Calculated properties

* Si<sub>3</sub>N<sub>4</sub> (amorphous, surface NH<sub>2</sub>: 4.3 nm⁻², surface NH: 4.3 nm⁻²), etch step (*N)2(*NH)SiF + HF(g) → (*N)(*NH)SiF2 + *NH (HF breaking the Si-N back bond (to *N), with a neighbouring group of the surface as the proton's relay), at the Si that starts bonded to F at 1.61, N at 1.70, N at 1.78 and N at 1.82 Å, whose 1.82 Å bond breaks, 1.16 nm² cell: transition-state theory on r²SCAN+rVV10 (remark: this method missed its lab check on barriers; its edge-sharing tetrahedra may be unusually reactive; one patch of a glass that a learned potential made; one site of one small amorphous model; the surface is metastable, as it has a lower form) log10 of the rate of crossing the barrier in s⁻¹ (from the gas at 1 Torr, per free site, 250 °C) -0.8, log10 of the rate of crossing the barrier in s⁻¹ (from the gas at 1 Torr, per free site, 600 °C) 0.2, log10 of the rate constant of crossing the barrier in s⁻¹ (from an intermediate, 25 °C) -2.7, log10 of the rate constant of crossing the barrier in s⁻¹ (from an intermediate, 250 °C) 4.1, log10 of the rate constant of crossing the barrier in s⁻¹ (from an intermediate, 600 °C) 7.8
* AlI<sub>3</sub>* dissociation to AlI<sub>2</sub>* + I* on the Al/Co termination of CoAl(110), I-precovered at 3.3 nm⁻², 0.91 nm² cell: RPBE//rev-vdW-DF2 activation barrier from the adsorbed reactant 0.24 eV, energy of the transition state relative to the gas-phase reactant -0.67 eV, energy of the transition state less that on the clean surface, both relative to the gas 1.31 eV
* fluorinated monoclinic HfO2(-111), with 18.3 F per nm², C atom (bonded to O and Co; C-O 1.18 Å, C-Co 1.67 Å) of intact adsorbed CoCp(CO)2, coverage 0.76 per nm²: r²SCAN ΔSCF on r²SCAN+rVV10 geometries (remark: not checked against measurements; the surface is metastable, as it has a lower form; a bond of the surface opens) initial-state part of the C 1s shift (relative to C bonded to O and Co in gaseous CoCp(CO)2) 1.65 eV
* CH<sub>2</sub>CHCH<sub>2</sub>-precovered Rh(111) (3.0 CH<sub>2</sub>CHCH<sub>2</sub> per nm²) with adsorbed HCOOH, 1.01 nm² cell: r²SCAN+rVV10//rev-vdW-DF2 (remark: the same calculation in rev-vdW-DF2 missed its lab check on clean surfaces; the slab's lower magnetic state isn't used) adsorption energy (negative if bound) -0.82 eV
* substitutional Ga on the W site in amorphous WSi<sub>2</sub>, mean over sites: PBEsol on r²SCAN geometries (remark: not checked against measurements; a learned potential made the glass; sites were chosen for an easy hop of the host's atom) barrier to hop into a neighbouring W vacancy 0.57 eV
* N diffusion along the Σ19 (116)[1-10] symmetric tilt grain boundary in bcc Mo: r2SCAN (remark: this method missed its lab check) energy of the substitutional N above the most stable state of N there 0.89 eV, energy of the interstitial N above the most stable state of N there 0.00 eV
* the gas-phase dissociative ionization e⁻ + WCl5(NEt2) → WCl4(NEt2)⁺ + Cl + 2 e⁻: PBE0-D3(BJ)//ωB97X-D3(BJ) (remark: not checked against measurements) thermochemical threshold energy at 0 K 9.74 eV
* amorphous In-Ga-Zn oxide (In:Ga:Zn = 1:4:1), O atom (of a hydroxyl; neighbours Ga at 2.08 Å (which has 5 O), In at 2.18 Å (5 O), In at 2.38 Å (6 O); H at 0.989 Å; 0.99 Å from the defect) at interstitial H (charge +1; as a hydroxyl; nearest metals Ga at 2.4 Å, Zn at 2.5 Å, In at 2.6 Å, In at 2.8 Å and Zn at 3.4 Å), 1 eV broadening, energy scale calibrated to ZnO's measured peak: r²SCAN with half a core hole (remark: such values missed their lab check; a learned potential made the glass) onset of the O K-edge absorption (where the cross-section reaches 0.25 Mb) 533.67 eV, centroid of the O K-edge absorption (over 528 to 548 eV) 540.00 eV, peak energy of the O K-edge absorption (the only peak) 540.2 eV
* gaseous FeBr(CO)2, name: bromodicarbonyliron: binary-encounter-Bethe (BEB) theory on G0W0 levels//ωB97X-D3(BJ) (remark: not checked against measurements; a ground state's spin is unsure) peak total electron-impact ionization cross section 14.0 Å², electron energy at the peak of the ionization cross section 84 eV
* non-crystalline In-Ga oxide of metal composition In:Ga = 1:5, O atom (bonded to 1 In and 2 Ga at 1.86 to 2.12 Å), defect-free, quenched sample 7: LAK on r²SCAN geometries (remark: such values missed their lab check; a learned potential made the glass) quadrupole coupling C_Q of ¹⁷O 4.30 MHz
* Al<sub>3</sub>Ti in No. 139, Mn diffusion by exchange with a vacancy, starting from Mn on Al's site and a vacancy of Al, whose lowest pair has Mn moved to Ti's site: r2SCAN (remark: this method missed its lab check; a lower, disordered structure isn't counted; an upper bound) activation energy of diffusion at a fixed vacancy concentration 0.88 eV
* bare InP(110), etch step (*F)(*P)(*PF)2InF2 → the surface without it + InF3(g) (InF3 leaving; once the site has reacted with 3 F2), 1.47 nm² cell: HSE06-D3(BJ)//r²SCAN+rVV10 (remark: not checked against measurements; other bonds change too) reaction energy (to the separated products) 2.60 eV, desorption energy of the gaseous product 2.13 eV
* α-Al2O3 in R-3c, interstitial Fe, neutral, 2 unpaired electrons, 1e20 defects/cm³: r²SCAN + T-matrix and Boltzmann transport (remark: this method missed its lab check; leaves out scattering by the defect's spin or reorientation) mean phonon-defect scattering rate (2 THz) 5.2 ns⁻¹, mean phonon-defect scattering rate (3 THz) 200 ns⁻¹, mean phonon-defect scattering rate (4 THz) 250 ns⁻¹, mean phonon-defect scattering rate (6 THz) 200 ns⁻¹, mean phonon-defect scattering rate (8 THz) 170 ns⁻¹, mean phonon-defect scattering rate (12 THz) 150 ns⁻¹
* the reaction H2O* + O* → 2 OH* on Si-terminated NbSi2(10-12) precovered with 13.7 O per nm², 1.53 nm² cell: r²SCAN+rVV10//rev-vdW-DF2 (remark: the same calculation in rev-vdW-DF2 missed its lab check on clean surfaces' barriers; the surface itself rearranges; the layer has a lower arrangement that the search missed; the layer rearranges into a higher form than its reference, and a lower one may exist; may include a further rebuilding of the surface; the barrier may be too low, as DFT didn't follow the whole path) reverse activation barrier from the separately adsorbed products 2.96 eV
* transition structure for formation of Nb(C<sub>2</sub>H<sub>5</sub>)(CH<sub>3</sub>)<sub>2</sub>Cl<sub>2</sub> and Zn(C<sub>2</sub>H<sub>5</sub>)(CH<sub>3</sub>) via gas-phase ligand exchange of Nb(CH<sub>3</sub>)<sub>3</sub>Cl<sub>2</sub> with Zn(C<sub>2</sub>H<sub>5</sub>)<sub>2</sub>, singlet path: ωB97X-D3(BJ) Cl-Zn Mayer bond order (additional bond between the two reactants) 0.52, total Hirshfeld charge on the first reactant's atoms -0.07 e
* monoclinic ZrO2 in P21/c, Cl on O's site next to Si on Zr's site, charge 0, spin 1/2, on the O site with 3 Zr at a mean 2.09 Å, about C1 symmetry, nucleus: Zr with 7 O at 2.05 to 2.32 Å, 5.65 Å from the atom with the most spin: DD-PBE0 on HSE06 geometries (remark: not checked against measurements; this charge is never the stable one) quadrupole coupling eQVzz/h of ⁹¹Zr -26.0 MHz
* CCHCHCHCHC surface species on C54-TiSi<sub>2</sub>(131) with Si and Ti in the outermost layer (axis lengths a < b < c): RPBE//rev-vdW-DF2 (remark: the same calculation in rev-vdW-DF2 missed its lab check) formation energy (against CH4(g) and H2(g)) 8.35 eV
* ZrN(100) from a bare start, with 4.8 N per nm² substituted, each by 2 O, 0.84 nm² cell: r²SCAN+rVV10 (remark: a rebuilt layer, which a real surface needn't reach) work function 3.37 eV, change in work function from the unmodified surface 1.08 eV
* SnO<sub>2</sub>(110) (rutile, fluorinated, F coverage 9.3 nm⁻²), reaction Sn* + 4 F* + 2 HBr(g) → Sn vacancy + SnF2Br2(g) + 2 HF(g) at a top Sn atom (originally bonded to 5 O and 1 F), 1.29 nm² cell: rev-vdW-DF2//r²SCAN+rVV10 (remark: r2SCAN+rVV10 missed its lab check on which materials etch; sensitive to the slab's thickness) overall reaction energy per atom removed 3.52 eV
* attack of aqueous F⁻, accompanied by NH<sub>4</sub>⁺, on SiO<sub>2</sub> (modeled by the Si(OSiH<sub>3</sub>)(OH)<sub>2</sub>-OH cluster) with rupture of the Si–O bond, 3 further explicit waters, etchant at 1 mol/L, its parts already together, associative path: r²SCAN-D4/SMD//B3LYP-D4 (remark: this method missed its lab check) Gibbs energy of the product complex relative to the separated reactants (25 °C) 8.3 kJ/mol
* wurtzite GaN in P63mc, S on N's site next to a vacancy of Ga, charge 0, spin 1, about C1 symmetry, nucleus: Ga with 4 N at 1.93 to 1.96 Å, 1.93 Å from the atom with the most spin, the higher in isotropic coupling's size of 2 such: DD-PBE0 on HSE06 geometries quadrupole coupling eQVzz/h of ⁶⁹Ga 10.2 MHz, net spin on the atom (in its Voronoi cell) -0.006 electrons
* gas-phase protolysis Hf(N(CH3)2)4 + (CH3)2NNH2 → Hf(CH3N(CH3)NH)(N(CH3)2)3 + HN(CH3)2: ωB97X-D3(BJ) activation entropy at 298 K and 1 bar (from separated reactants, singlet path) -222.9 J/(mol K), zero-point contribution to the activation enthalpy (from separated reactants, singlet path) -0.2 kJ/mol
* (101)-oriented alpha-cristobalite SiO<sub>2</sub> with 4.9 Q3 Si-OH surface sites per nm², band of the O-H stretch of hydrogen-bonded OH bonded to Si (one mode per cell) at the reacting site before the step O-MoCl3(OH)* + H2O → O-MoCl2(OH)2* + HCl (earlier: MoCl5 binds at O-H and loses Cl as HCl, then H2O replaces the grafted group's Cl with OH, releasing HCl), 1.6 nm² cell: r²SCAN+rVV10 mean length of the stretching bonds 0.969 Å, Cartesian force constant between the bond's two atoms (along the bond) 45.8 eV/Å², hydrogen-bond length from H to O 1.99 Å
* YAG (Y3Al5O12) in Ia-3d, Rh on Al's site, on the 16a site with 6 O neighbours at a mean 1.92 Å: HSE06 distance from the Rh atom to its nearest neighbour, O (charge +2) 1.94 Å, displacement of the Rh atom from the lattice site (charge +2) 0.00 Å, distance from the Rh atom to its nearest neighbour, O (charge +1) 1.96 Å, displacement of the Rh atom from the lattice site (charge +1) 0.00 Å, distance from the Rh atom to its nearest neighbour, O (charge 0) 2.03 Å, displacement of the Rh atom from the lattice site (charge 0) 0.00 Å
* Si<sub>0.5</sub>Ge<sub>0.5</sub>(100)-(2×1) slab whose dimer atoms each carry one Cl, C atom (in C2H5; bonded to 3 H and C) of reacted AlEt3 (split into C4H10AlCl (with Cl from the slab, with no bond to the surface) and C2H5 (on Si)), coverage 0.82 per nm²: r²SCAN ΔSCF on r²SCAN+rVV10 geometries (remark: its lab check passed, but had no case like this; one random arrangement of the alloy; other products may be lower) core-level C 1s binding energy (from the vacuum level of the adsorbate-free surface, calibrated to one measured line) 289.72 eV
* low-density amorphous InGaZnO<sub>4</sub> (5.24 g/cm³), O atom (bonded to 4 In; to 2 In and 1 Ga without the defect; 2.11 Å from the defect) at an O vacancy with one H 3.9 Å away (charge -1; as H on metal; the missing O was bonded to 2 In and 1 Ga; the metals nearest to the vacant site are In at 1.6 Å, In at 2.0 Å, In at 2.9 Å, In at 3.5 Å and Ga at 3.5 Å): r2SCAN (remark: such values missed their lab check; a learned potential made the glass; metals trap two of the electrons, and in HSE06 such forms are almost never as stable as charge +1) quadrupole coupling C_Q of ¹⁷O 2.72 MHz, field-gradient asymmetry η 0.51
* zinc-blende GaP in No. 216, Va<sub>P</sub>–Mg<sub>Ga</sub> center, charge -3, spin 1/2, about Cs symmetry, nucleus: Ga with 3 P at 2.42 to 2.51 Å and 1 Mg at 2.95 Å, with the most spin, mean of 2 alike: PBEsol on HSE06 geometries net spin on the atom (in its Voronoi cell) 0.183 electrons
* gaseous InMeCl, name: chloro(methyl)indium: binary-encounter-Bethe (BEB) theory on G0W0 levels//ωB97X-D3(BJ) (remark: this method missed its lab check) peak total electron-impact ionization cross section 11.5 Å²
* surface reaction CHCHCH_ads → C<sub>2</sub>H<sub>2</sub>_ads + CH_ads over Pt(111): RPBE//rev-vdW-DF2 activation barrier from the adsorbed reactant 1.13 eV
* non-crystalline In-Zn oxide of metal composition In:Zn = 1:3, Zn atom (bonded to 4 O; 2.70 Å from the defect) at interstitial H (charge -1; as a hydroxyl; nearest metals Zn at 2.4 Å, Zn at 2.7 Å, Zn at 2.7 Å, In at 2.8 Å and In at 2.9 Å): r2SCAN (remark: such values missed their lab check; a learned potential made the glass; it may ionize in a larger cell; metals trap two of the electrons, and in HSE06 such forms are almost never as stable as charge +1; includes a lasting rearrangement of the glass) quadrupole coupling C_Q of ⁶⁷Zn -12.2 MHz, field-gradient asymmetry η 0.41
* gaseous SiF2(OH), name: difluoro(hydroxo)silicon: binary-encounter-Bethe (BEB) theory on G0W0 levels//ωB97X-D3(BJ) (remark: not checked against measurements) electron energy at the peak of the ionization cross section 100 eV
* non-crystalline In–Ga–Zn oxide with [In]:[Ga]:[Zn] = 1:2:1, O atom (bonded to 2 Ga and 1 Zn; 3.07 Å from the defect) at interstitial H (charge -1; as a hydroxyl; nearest metals Ga at 2.4 Å, Ga at 2.5 Å, In at 3.1 Å, Ga at 3.3 Å and Ga at 3.3 Å): HSE06 on r²SCAN geometries (remark: such values missed their lab check; a learned potential made the glass; metals trap two of the electrons, and in HSE06 such forms are almost never as stable as charge +1; includes a lasting rearrangement of the glass) quadrupole coupling C_Q of ¹⁷O 4.63 MHz